Simulation summary

compound  symmetry  functional  density-of-states mass of conduction electrons [m₀]  conduction band effective density of states Nc at room temperature [cm⁻³]  energy separation to the next conduction band of the same spin [eV]  effective mass (holes) [m₀]  m*_DOS,h [m₀]  effective density of states in the valence band at room temperature [cm⁻³]
Ba2TbWO6  C2/m  r²SCAN+U  1.7  5.7e+19  0.12  4.2  8.7  6.5e+20